Calculated properties

[LAK on r2SCAN geometries] amorphous InGaZnO4 of low density (5.24 g/cm³), Zn atom (neighbours O at 1.92, 1.96, 2.04 and 2.21 Å; nearest metal Zn at 2.87 Å; 3.07 Å from the defect) at an O vacancy (charge +2; the missing O was bonded to 2 In and 2 Zn; nearest metals Zn at 2.3 Å, Zn at 3.1 Å, In at 3.1 Å and In at 3.2 Å) (remark: such values missed their lab check; a learned potential made the glass): ⁶⁷Zn NMR quadrupolar coupling parameter C_Q = -25.6 MHz, quadrupole asymmetry parameter η = 0.25